Computed values

At the PBEsol+D3(BJ) level, the (101) surface of Sr2Sb2Te in I4/mmm (16.6 Å film) (remark: doubtful) shows a DOS within ~0.2 eV of E_F of 0.132 states/eV per atom.